At the r2SCAN+rVV10 level, Ag3BiSe3 in R3c shows a density of 7.57 g/cm^3, an E$_{compound}$ − E$_{competing}$ phases of 45 meV atom⁻¹ and a cohesive energy per atom of 3.06 eV per atom.